Computed values

formula  symmetry  theory  remark  Zr$_{2}$VN$_{3}$–Zr$_{2}$WN$_{3}$ mixing energy (Immm endmembers as reference) [meV per atom]
Zr4VWN6  C2/m  SevenNet-0 (machine-learned potential)  not the ground state; doubtful: the cell and its end members may not have kept one structure  -12.45